hydroxylated m-HfO2(-111) with 2.3 terminal OH, 2.3 bridging OH and 2.3 H2O per nm², surface Hf atom (bonded to 6 O, and to N of the adsorbate; 2.0 Å below the adsorbate-free surface's top heavy atom) beside intact adsorbed aniline, areal coverage of 0.76 per square nanometer by PBEsol ΔSCF on r2SCAN+rVV10 geometries (remark: its lab check passed, but had no case like this; less sure for a transition metal in a compound) -> E_B(Hf 4f7/2) − E_B(substrate Hf 4f7/2) 0.17 eV